DFT results

When ordered PbTe0.5Se0.5 (R-3m, #166) is calculated with r2SCAN+rVV10, the average volume per atom is 31 Å^3/atom.